Computed values

Formula & Space group & Functional & Remark & E$_{form}$ [eV atom⁻¹] \\
\hline
Fe$_{4}$Ni$_{3}$ intermetallic & #71 & DFT (PBEsol) & - & 0.0 \\
Ni$_{3}$Cu$_{4}$ intermetallic & #139 & r2SCAN meta-GGA & doubtful: it includes the strain energy of another functional's geometry & 0.0 \\
chromium molybdenum oxide (CrMoO$_{6}$) & #38 & rev-vdW-DF2 & - & -1.8 \\
CdPbSSe & #25 & WC & - & -0.5 \\
MoPb$_{2}$ intermetallic & #180 & DFT (PBE) & - & 0.7 \\
gold copper tin antimonide (AuCuSnSb) & #156 & PET-MAD-S 1.6 (machine-learned potential) & - & 0.0 \\
lead titanium tin oxide (Pb$_{3}$Ti$_{2}$SnO$_{9}$) & #8 & revPBE & doubtful: it includes the strain energy of another functional's geometry & -1.8 \\
zirconium niobium nitride (ZrNbN$_{2}$) & #123 & DFT (PBEsol) & - & -1.6 \\